amorphous Ga-Zn oxide (Ga:Zn = 1:5), O atom (bonded to 1 Ga and 2 Zn; 2.51 Å from the defect) at an O vacancy (charge +2; the missing O was bonded to 1 Ga and 3 Zn; nearest metals Zn at 2.0 Å, Zn at 2.4 Å, Zn at 2.6 Å, Ga at 2.6 Å and Zn at 3.0 Å); r2SCAN meta-GGA (remark: such values missed their lab check; a learned potential made the glass); quadrupole coupling C_Q of ¹⁷O: 3.36 MHz; field-gradient asymmetry η: 0.39